DFT results

Ni-site Ti at the (101) twin boundary in NiSi (MnP structure type) (most compressed Ni substitutional site, solute coverage 1/1.01 nm⁻²) was studied in r2SCAN meta-GGA (remark: not checked against measurements), where its solute segregation energy, referenced to a substitutional site in bulk NiSi (negative values favour segregation) equals 0.60 eV.